crystal, system, functional, shortest bond length Pt-Pt [Å], longest bond length Pt-Pt [Å], bond length Pt-N (to the adsorbate) [Å]
bare Pt(111) slab, "surface Pt atom (bonded to 9 Pt, and to N of the adsorbate; 0.2 Å above the adsorbate-free surface's top heavy atom) beside intact adsorbed pyridine, coverage 0.94 per nm²", r2SCAN+rVV10, 2.75, 2.91, 2.13